Calculated properties

* pristine C54 TiSi₂(001), F atom (bonded to Ti of the surface; one of 2 alike) of reacted NF3 (split into N (on Si and Ti), F (on Si) and 2 × F (on Ti)), areal coverage of 0.64 per square nanometer: PBEsol ΔSCF on r2SCAN+rVV10 geometries (remark: its lab check passed, but had no case like this; the thin slab distorts; the surface is metastable, as it has a lower form; other products may be lower) core-level F 1s binding energy (from the Fermi level, calibrated to one measured line) 683.74 eV
* β-Si3N4(0001) with 6.0 NH2 and 6.0 NH per nm², F atom (bonded to C; 1.7 Å above the adsorbate-free surface's top heavy atom; one of 3 alike) of intact adsorbed hexafluoroacetylacetone (enol), coverage 0.67 per nm²: r2SCAN ΔSCF on r2SCAN+rVV10 geometries (remark: its lab check passed, but had no case like this; at best metastable, as a reacted form is lower) core-level F 1s binding energy (from the vacuum level of the adsorbate-free surface, calibrated to one measured line) 691.80 eV
* bare Mo(110) slab, F atom (bonded to C; one of 3 alike) of intact adsorbed CF3COOH, areal coverage of 0.89 per square nanometer: r2SCAN ΔSCF on r2SCAN+rVV10 geometries (remark: its lab check passed, but had no case like this) core-level F 1s binding energy (from the Fermi level, calibrated to one measured line) 687.70 eV
* SiO₂/4H-SiC structure with polar interfaces, added F atom (bonded to 1 Si at 1.59 Å; 0.7 Å into the amorphous SiO2 from the interface at the Si face (0001) of 4H-SiC) at a Si dangling bond (backed by three C) with added F (charge 0; 0.1 Å into the 4H-SiC from the interface at the Si face (0001) of 4H-SiC) in a stack: PBEsol ΔSCF on HSE06 geometries (remark: atoms' shifts narrowly missed their lab check; one small model of the interface) core-level F 1s binding energy (from the valence band maximum of 4H-SiC, calibrated to one measured line) 684.68 eV
* Ru(0001), with a quarter layer of O in hcp hollows (2×2), F atom (bonded to 3 Ru of the surface) of reacted NF3 (split into FN (on Ru) and 2 × F (on Ru)), coverage 0.99 per nm²: RPBE ΔSCF on r2SCAN+rVV10 geometries (remark: its lab check passed, but had no case like this; other products may be lower) core-level F 1s binding energy (from the Fermi level, calibrated to one measured line) 683.05 eV
* α-cristobalite SiO2(101) with 4.9 single silanols per nm², F atom (bonded to Ga) of intact adsorbed GaF3, coverage 0.61 per nm²: PBEsol ΔSCF on r2SCAN+rVV10 geometries (remark: its lab check passed, but had no case like this) core-level F 1s binding energy (from the vacuum level of the adsorbate-free surface, calibrated to one measured line) 690.91 eV
* bare Ir(111) slab, F atom (bonded to Ir of the surface; one of 3 alike) of reacted SF6 (split into F3S (on Ir) and 3 × F (on Ir)), areal coverage of 0.98 per square nanometer: PBEsol ΔSCF on r2SCAN+rVV10 geometries (remark: its lab check passed, but had no case like this; other products may be lower) core-level F 1s binding energy (from the Fermi level, calibrated to one measured line) 682.14 eV
* amorphous Al2O3 with 7.2 F per nm², surface F atom (bonded to Al, and to Al of the adsorbate; 0.6 Å below the adsorbate-free surface's top heavy atom; one of 2 alike) beside reacted AlMe3 (split into C2H6Al (on F) and CH3 (on Al)), coverage 0.90 per nm²: PBEsol ΔSCF on r2SCAN+rVV10 geometries (remark: its lab check passed, but had no case like this; one small patch, and a learned potential made the glass; the surface is metastable, as it has a lower form; other products may be lower) core-level F 1s binding energy (from the vacuum level of the adsorbate-free surface, calibrated to one measured line) 693.52 eV
* fluorinated (1̄11) surface of monoclinic HfO₂ with 18.3 F atoms per nm², surface F atom (bonded to Hf; level with the surface's top heavy atom; one of 3 alike): PBEsol ΔSCF on r2SCAN+rVV10 geometries (remark: its lab check passed, but had no case like this; the surface is metastable, as it has a lower form) core-level F 1s binding energy (from the vacuum level, calibrated to one measured line) 690.91 eV
* H–Si(100)(2×1) with one Si–H bond per dimer atom, F atom (in C4F5; bonded to C; F-C 1.31 Å; one of 4 alike) of reacted hexafluorobutadiene (split into C4F5 (on Si) and F (on Si)), areal coverage of 0.85 per square nanometer: PBEsol ΔSCF on r2SCAN+rVV10 geometries (remark: its lab check passed, but had no case like this; other products may be lower) core-level F 1s binding energy (from the vacuum level of the adsorbate-free surface, calibrated to one measured line) 692.84 eV
* clean TiN(100) surface, F atom (bonded to Si, and to Ti of the surface; one of 4 alike) of intact adsorbed SiF4, areal coverage of 0.86 per square nanometer: PBEsol ΔSCF on r2SCAN+rVV10 geometries (remark: its lab check passed, but had no case like this) core-level F 1s binding energy (from the Fermi level, calibrated to one measured line) 686.91 eV
* 4H-SiC(0001):H (one H on every first-layer Si), F atom (in CHF2; bonded to C; one of 2 alike) of reacted CF2 (turned into CHF2 (with H from the slab, on Si)), areal coverage of 1.02 per square nanometer: PBEsol ΔSCF on r2SCAN+rVV10 geometries (remark: other products may be lower) core-level F 1s binding energy (from the vacuum level of the adsorbate-free surface, calibrated to one measured line) 691.59 eV
* clean NiSi(010) (Pnma setting, b the shortest axis), F atom (bonded to C; one of 6 alike) of intact adsorbed hexafluoroacetylacetone (enol), areal coverage of 0.89 per square nanometer: r2SCAN ΔSCF on r2SCAN+rVV10 geometries (remark: its lab check passed, but had no case like this; the thin slab distorts; the surface is metastable, as it has a lower form) core-level F 1s binding energy (from the Fermi level, calibrated to one measured line) 687.80 eV
* bare Cu(111) slab, F atom (bonded to Mo; F-Mo 1.83 Å; one of 2 alike) of intact adsorbed MoF6, areal coverage of 1.14 per square nanometer: PBEsol ΔSCF on r2SCAN+rVV10 geometries (remark: its lab check passed, but had no case like this; a charge-transfer final state, so the main line may lie higher) core-level F 1s binding energy (from the Fermi level, calibrated to one measured line) 683.72 eV
* clean RuAl(110) surface, F atom (bonded to Al and 2 Ru of the surface) of reacted SF4 (split into FS (on Ru), F (on Al) and 2 × F (on Al and Ru)), areal coverage of 1.00 per square nanometer: PBEsol ΔSCF on r2SCAN+rVV10 geometries (remark: its lab check passed, but had no case like this; other products may be lower) core-level F 1s binding energy (from the Fermi level, calibrated to one measured line) 684.31 eV
* fluorinated wurtzite ZnO(10-10), with 11.9 F per nm², surface F atom (bonded to Hf of the adsorbate; level with the adsorbate-free surface's top heavy atom) beside reacted HfCl4 (split into Cl3Hf (on F, O and Zn) and Cl (on Zn)), areal coverage of 0.75 per square nanometer: HSE06 ΔSCF on r2SCAN+rVV10 geometries (remark: its lab check passed, but had no case like this; the surface is metastable, as it has a lower form; other products may be lower) core-level F 1s binding energy (from the vacuum level of the adsorbate-free surface, calibrated to one measured line) 691.72 eV